- low quartz (silicon(IV) oxide), B_Si–Li_i pair, charge +1, spin 1/2, about C1 symmetry, nucleus: Si with 4 O at 1.60 to 1.63 Å, 3.45 Å from the atom with the most spin: PBEsol on HSE06 geometries (remark: the isotropic part lacks core polarization) ²⁹Si isotropic hyperfine coupling constant 2.75 MHz, axial component b of the ²⁹Si hyperfine tensor (A∥ = a + 2b) -0.47 MHz
- glassy ZrF4, reaction Zr(OCH3)* + F* + CH3OH(g) → Zr(OCH3)2* + HF(g) at a top Zr atom (originally bonded to 6 F), 1.39 nm² supercell: rev-vdW-DF2//r2SCAN+rVV10 (remark: not checked against measurements; one site of one small amorphous model) energy of reaction for ligand uptake 0.17 eV
- tetragonal (P42/nmc) Hf0.5Zr0.5O2 co-doped with 6.25 at.% Al and 6.25 at.% Ta (cation basis), epitaxial constraint: polar phase (001), biaxial strain +2%, orientation of lowest energy for this phase, 1 SQS, Hf14Zr14Al2Ta2O64: r2SCAN+rVV10 (remark: the tetragonal cell is distorted, and is tetragonal only on average) average length of bonds to Ta 1.998 Å
- amorphous mixed oxide of indium, gallium and zinc in the atomic proportions 4:2:3, Zn atom (bonded to 3 O; to 4 O without the defect; 1.73 Å from the defect) at an O vacancy with one H 2.2 Å away (charge -1; as H on metal; the missing O was bonded to 2 In and 2 Ga; the metals nearest to the vacant site are In at 1.5 Å, Zn at 1.7 Å, In at 2.3 Å, Ga at 2.8 Å and Ga at 3.7 Å): LAK on r2SCAN geometries (remark: such values missed their lab check; a learned potential made the glass; metals trap two of the electrons, and in HSE06 such forms are almost never as stable as charge +1; the sign means little, as η is near 1) C_Q(⁶⁷Zn) 20.8 MHz
- h-BN (P63/mmc), Si on B's site next to a vacancy of B, at the measured lattice, charge -3, spin 1/2, about C1 symmetry, nucleus: B with 4 N at 1.54 to 1.57 Å, 2.94 Å from the atom with the most spin: r2SCAN on HSE06 geometries (remark: in a test radical the isotropic part was over 25% off the all-electron value) ¹¹B Fermi contact term A_iso 27.2 MHz, dipolar hyperfine coupling T of ¹¹B (A∥ = a_iso + 2T) 3.20 MHz
- a shorted capacitor of wurtzite Al0.86Sc0.14N (0001) between Mo-ended MoN(0001) electrodes, 8 cation planes thick, ordered alloy with zigzag chains of the rarer cation, NiAs-type MoN strained to fit the film, abrupt single-domain model, at the interface that the polarization points away from: r2SCAN+rVV10 (remark: not checked against measurements) interfacial N–Mo contact density (N in the film, Mo in the electrode) 21.4 per nm², shortest contact distance between film N and electrode Mo atoms 2.14 Å, ⟨d⟩ of N(film)–Mo(electrode) contacts 2.35 Å, interfacial Al–Mo contact density (Al in the film, Mo in the electrode) 19.7 per nm², shortest contact distance between film Al and electrode Mo atoms 2.70 Å, ⟨d⟩ of Al(film)–Mo(electrode) contacts 2.99 Å
- cleavage of the Si–O bond in the Sn silicate model cluster SiF3-OSn(OH)3 by aqueous HF, 3 additional explicit water molecules, 1 M etchant, associative mechanism: LC-ωPBE-D3(BJ)/SMD//B3LYP-D4 (remark: this method missed its lab check; the change with temperature is unreliable; the metal has fewer neighbors than in many solids, so may react far more easily than its film; the metal may hold too few waters; forms with a further bridge, which can be much lower, were left out) common logarithm of the transition-state theory (TST) rate per bond per second in 1 molar etchant at 80 °C 8.1
- tantalum heminitride (P-3m1, #164), suspended 0.46 nm diameter [0001]-oriented nanowire, Ta4N2 per period, 6 atoms in total: RPBE on rescaled r2SCAN geometries (remark: not checked against measurements) E − E_bulk per atom at 0 K 1.862 eV per atom, effective surface energy γ_eff at 0 K (excess energy per nominal area) 2.50 J m-2
- product complex of the gas-phase ligand exchange Cu(iPr-amd) + SiCl4 → CuCl + SiCl3N(C(CH3)(NCH(CH3)2))(CH(CH3)2), singlet; iPr-amd: N,N'-diisopropylacetamidinate: r2SCAN-D4//ωB97X-D3(BJ) (remark: not checked against measurements) relative enthalpy at 298 K (vs. separated reactants) -217.5 kJ/mol
- single Cl atom on a freestanding 1H-MoS2 monolayer with one S vacancy in the top surface, where it lands from above: HSE06-D3(BJ) on r2SCAN+rVV10 geometries magnetic moment from the integrated net spin density 1 Bohr magnetons, computed E_LUMO − E_HOMO at Γ (80 sheet atoms per periodic cell) 1.05 eV
- additional Cl atom in a-TaC, in one cell, at the most stable site, with nearby atoms Ta 2.57, Ta 2.62, Ta 2.73, C 2.79, Ta 2.81, C 2.85, C 2.89, C 2.94, Ta 3.15 Å away, without zero-point energy: RPBE on rescaled r2SCAN geometries (remark: not checked against measurements; the glass itself settled at a site, which makes this unsure; a cell of the glass isn't fully settled; a most stable site has a host atom moved to another place, and a lower one may have been missed; a learned potential made the glass) solution energy per atom at the energetically most favourable site, relative to Cl2(g) -0.92 eV
- one adsorbed H atom on an V(110) substrate: PBEsol (remark: the same calculation in r2SCAN+rVV10 missed its lab check on barriers) lowest-barrier direction's hop activation energy 0.290 eV